Crystal & Symmetry & Functional & Calculated minimum direct band gap [eV] \\
\hline
MgTeO$_{3}$ & #62 & HSE06 hybrid DFT & 4.75 \\